r2SCAN meta-GGA run on AlN in #186, ordered substitutional alloy with B occupying 1/2 of the Al sites, wurtzite structure, neutral AlBN2 supercell, space group Cm, B occupying complete (0001) planes, sheared on (10-10) along [-12-10], all other stress components relaxed (remark: the cell distorts with no load, and only one orientation of that was followed; B has broken a bond, so the cell is no longer wurtzite) finished: strain energy (at 1.4% shear strain) = 0.6 meV/atom, strain energy (at 3.5% shear strain) = 3.3 meV/atom, strain energy (at 7% shear strain) = 12.2 meV/atom, strain energy (at 10.5% shear strain) = 24.8 meV/atom, strain energy (at 12.2% shear strain) = 32.1 meV/atom, strain energy (at 14% shear strain) = 39.6 meV/atom
r2SCAN meta-GGA run on CuPd in #221, under uniaxial tension along [111], all other stress components relaxed (remark: past the first instability in r2SCAN) finished: strain energy (at 25% tensile strain) = 252.6 meV/atom
r2SCAN meta-GGA run on W in #229, ordered substitutional alloy with Cd occupying 1/16 of the W sites, uncharged W15Cd ordered cell, symmetry Pm-3m, pulled along [100] under uniaxial stress finished: strain energy (at 15% tensile strain) = 243.9 meV/atom, strain energy (at 17.5% tensile strain) = 297.8 meV/atom, strain energy (at 18.8% tensile strain) = 324.3 meV/atom, strain energy (at 20% tensile strain) = 349.1 meV/atom
r2SCAN meta-GGA run on GaN in P63mc, ordered alloy with Sc on 1 of 8 Ga sites, wurtzite structure, neutral Ga7ScN8 cell of symmetry P3m1, in tension along [0001], other stresses relaxed finished: strain energy (at 12.9% tensile strain) = 159.2 meV/atom, strain energy (at 13.3% tensile strain) = 167.6 meV/atom, strain energy (at 15% tensile strain) = 203.5 meV/atom
r2SCAN meta-GGA run on Cu in Fm-3m, ordered alloy with Mn on 1 of 16 Cu sites, neutral Cu15Mn cell of symmetry Im-3m, in tension along [110], other stresses relaxed finished: strain energy (at 8.1% tensile strain) = 20.3 meV/atom, strain energy (at 8.8% tensile strain) = 22.4 meV/atom, strain energy (at 10% tensile strain) = 26.0 meV/atom
r2SCAN meta-GGA run on Ru in #194, fully relaxed (0001)[2-1-10] shear deformation finished: strain energy (at 1.4% shear strain) = 1.6 meV/atom, strain energy (at 3.5% shear strain) = 10.2 meV/atom, strain energy (at 7% shear strain) = 39.6 meV/atom
r2SCAN meta-GGA run on SrF2 in #225, fluorite structure, (001)[100] shear, other stress components relaxed finished: strain energy (at 21% shear strain) = 73.8 meV/atom, strain energy (at 24.5% shear strain) = 100.4 meV/atom
r2SCAN meta-GGA run on Ni2Si in #62, Co2Si-type phase, cell edges b < a < c, stretched along [100] with zero transverse and shear stresses finished: strain energy (at 1% tensile strain) = 0.5 meV/atom, strain energy (at 2.5% tensile strain) = 2.8 meV/atom, strain energy (at 3.8% tensile strain) = 5.7 meV/atom, strain energy (at 4.4% tensile strain) = 7.3 meV/atom, strain energy (at 5% tensile strain) = 9.1 meV/atom, strain energy (at 6.2% tensile strain) = 12.6 meV/atom